Computed values

Within DFT (PBE), a neutral Al-on-Cu antisite defect (Al_Cu) (site 1 of 2) in Al₅Cu₃ (space group #25) (periodic cell with 32 atoms) is found to have a near-Fermi-level density of states (DOS, window half-width ≈ 0.4 eV) of 0.339 states/eV per atom.
The (110) face of white tin (Sn) (4.2 Å thick film) was studied in DFT (PBE), where its WF equals 4.4 eV. When Sn (I41/amd) is measured, the work function is 4.35 eV.
Al₄SiO₈ (space group #12) was studied in DFT (PBE), where its cell parameter a equals 11.94 Å, its cell length b equals 2.894 Å, its lattice parameter c equals 9.148 Å and its lattice parameter β (conventional cell) equals 125.4 degrees.
Neutral interstitial Li (Liᵢ) in ZnHg₂Te₃ (space group #5) (periodic cell with 24 atoms) was studied in PBE+D3(BJ), where its theoretical occupied-unoccupied gap equals 0.000 eV.